First-principles data

formula  space group  case  theory  remark  result
wolfram  Im-3m, cubic  ordered alloy formed by replacing 1 out of every 16 W atoms with Pt, W15Pt (Pm-3m), neutral cell  DFT-PBEsol  -  mean lattice constant a (of the host's cell) 3.153 Å
a-ZrO2/a-Al2O3 stack  -  O atom (bonded to 3 Zr at 1.99 to 2.24 Å; 2.4 Å from the defect's centre; 0.7 Å into the amorphous ZrO2 from the interface) at an O vacancy (charge -1; spin moment 1 μB; 1.9 Å into the amorphous ZrO2 from the interface) in a stack  r2SCAN ΔSCF on HSE06 geometries  atoms' shifts narrowly missed their lab check; one small model of the interface; the mean of any spin-split line  core-level O 1s binding-energy shift (relative to the mean line inside the amorphous ZrO2 without the defect) -0.13 eV
regular Al–O bond in the interfacial region of Al2O3 on 4H-SiC(0001)  -  1.3 Å into the amorphous Al2O3 from interface 1, the Si face, (0001), of 4H-SiC against Al2O3, total charge 0, reaction: Al-O + H2O → Al-OH + H-O  r2SCAN+rVV10 + transition-state theory with a kT/h prefactor  one path at one site in one model; an end point may not be fully relaxed; r2SCAN's zero-point terms may not suit the hybrids; not checked against measurements  log10 of the zero-point-corrected forward rate per second (at 125 °C) -2.3; log10 of the zero-point-corrected forward rate per second (at 400 °C) 4.1; log10 of the zero-point-corrected reverse rate per second (at 125 °C) 10.3; log10 of the zero-point-corrected reverse rate per second (at 400 °C) 11.6
(110)-oriented silicon with hydrogen surface termination outside the reaction site  -  band of the bend of GeH bonded to three Si (2 modes per cell) at the reacting site before the step Cl* + H* → HCl(g) (at two top atoms that face each other across a trough (Ge-Cl and Ge-H)), slab model with a cell area of 1.3 nm²  r2SCAN+rVV10  -  harmonic wavenumber (intensity-weighted mean) 582 cm-1; harmonic wavenumber with D in place of H 415 cm-1
amorphous In-Ga-Zn-O (In:Ga:Zn = 1:4:1)  -  O atom (bonded to 3 Ga; 2.74 Å from the defect) at an O vacancy (charge +2; the missing O was bonded to 2 Ga and 2 Zn; nearest metals Ga at 2.0 Å, Zn at 2.4 Å, Ga at 2.8 Å, Zn at 2.9 Å and Zn at 3.3 Å)  HSE06 on r2SCAN geometries  such values missed their lab check; a learned potential made the glass  quadrupole coupling C_Q of ¹⁷O 6.35 MHz
hafnium mononitride  Fm-3m, cubic  C_{i} migration, host N pushed off its site and replaced by C in the relaxed initial state  RPBE on rescaled r2SCAN geometries  not checked against measurements; reaching this path from the most stable site may cost more  migration barrier for diffusion in three dimensions (without zero-point energy) 2.27 eV; migration barrier for diffusion in three dimensions (with zero-point energy from r2SCAN) 2.25 eV
hcp Ru (20-21)[1-210] symmetrical tilt grain boundary containing Ni  -  1.39 solute atoms/nm²  DFT-PBEsol  the same calculation in r2SCAN missed its lab check  segregation energy from its most stable site in bulk Ru (negative if bound) (most stable site) -0.43 eV
CoSi2(111) (bare, Si-Co-Si termination)  -  surface Co atom (bonded to 7 Si, and to P of the adsorbate; 0.2 Å below the adsorbate-free surface's top heavy atom) beside intact adsorbed PCl3, adsorbate coverage of 0.91 per nm²  r2SCAN+rVV10  at best metastable, as a reacted form is lower  shortest bond length Co-Si 2.29 Å; longest bond length Co-Si 2.63 Å; bond length Co-P (to the adsorbate) 2.09 Å
ruthenium monosilicide  Pm-3m, cubic  (110) equi-biaxial tensile straining with free Poisson relaxation perpendicular to the plane  DFT-r2SCAN  run without spin, though a magnetic state lies lower at the highest stress; past the first instability in r2SCAN  stiffness of the softest long-wavelength acoustic wave (at 6% biaxial strain) 44.2 GPa; stiffness of the softest long-wavelength acoustic wave (at 10% biaxial strain) 16.4 GPa
amorphous In-Ga-Zn oxide (In:Ga:Zn = 3:1:1)  -  O atom (bonded to 2 In and 2 Zn at 1.94 to 2.40 Å), defect-free, quenched sample 8  DFT-r2SCAN  such values missed their lab check; a learned potential made the glass  quadrupole coupling C_Q of ¹⁷O 2.96 MHz; field-gradient asymmetry η 0.10
amorphous InGaO_x (In/Ga = 1/5)  -  Ga atom (bonded to 5 O at 1.83 to 2.05 Å), sample 7, generated by quenching, no defect introduced  HSE06 on r2SCAN geometries  such values missed their lab check; a learned potential made the glass  quadrupole coupling C_Q of ⁷¹Ga 20.8 MHz
equiatomic cobalt-iron  Pm-3m, cubic  tensile loading in the [111] direction, uniaxial stress state  DFT-PBEsol  -  true tensile stress (at 15% tensile strain) 27.4 GPa; true tensile stress (at 17.5% tensile strain) 28.9 GPa